Within r²SCAN + spin-orbit coupling, electrons in BaSrAuN in Cmcm, no. 63 (remark: The undoped crystal's own electrons and holes change the coefficient by 10 μV/K or more up to 10¹⁸ per cm³ at 300 K, up to 10²⁰ at 600 K and up to 10²⁰ at 900 K, and the second set's often at heavier doping and lower temperature too. Those values hang on the gap, and on giving electrons and holes the same relaxation time. r2SCAN usually makes a gap too narrow. HSE06 gives these bands a gap of 0.13 eV) is found to have a Seebeck coefficient α for a doping density of 1e+18/cm³ at 300 K of -182 μV/K, a Seebeck coefficient α for a doping density of 1e+19/cm³ at 300 K of -251 μV/K, a Seebeck coefficient α for a doping density of 1e+20/cm³ at 300 K of -108 μV/K and a Seebeck coefficient α for a doping density of 1e+21/cm³ at 300 K of -25 μV/K.
Within r²SCAN + spin-orbit coupling, electrons in Cs<sub>2</sub>HgPdCl<sub>6</sub> in I4/mmm, no. 139 (remark: The undoped crystal's own electrons and holes change the coefficient by 10 μV/K or more up to 10¹⁸ per cm³ at 900 K, and the second set's often at heavier doping and lower temperature too. Those values hang on the gap, and on giving electrons and holes the same relaxation time. r2SCAN usually makes a gap too narrow. HSE06 gives these bands a gap of 2.15 eV) is found to have a Seebeck coefficient α for a doping density of 1e+18/cm³ at 300 K of -581 μV/K, a Seebeck coefficient α for a doping density of 1e+19/cm³ at 300 K of -384 μV/K, a Seebeck coefficient α for a doping density of 1e+20/cm³ at 300 K of -195 μV/K and a Seebeck coefficient α for a doping density of 1e+21/cm³ at 300 K of -71 μV/K.
Within r²SCAN + spin-orbit coupling, electrons in calcium nitride bromide (Ca<sub>2</sub>NBr) in R-3m, no. 166 is found to have a Seebeck coefficient α for a doping density of 1e+18/cm³ at 300 K of -540 μV/K, a Seebeck coefficient α for a doping density of 1e+19/cm³ at 300 K of -344 μV/K, a Seebeck coefficient α for a doping density of 1e+20/cm³ at 300 K of -160 μV/K and a Seebeck coefficient α for a doping density of 1e+21/cm³ at 300 K of -44 μV/K.
Within r²SCAN + spin-orbit coupling, holes in La2Si4CN6 in Pnma is found to have a Seebeck coefficient α for a doping density of 1e+18/cm³ at 300 K of 564 μV/K, a Seebeck coefficient α for a doping density of 1e+19/cm³ at 300 K of 367 μV/K, a Seebeck coefficient α for a doping density of 1e+20/cm³ at 300 K of 180 μV/K and a Seebeck coefficient α for a doping density of 1e+21/cm³ at 300 K of 52 μV/K.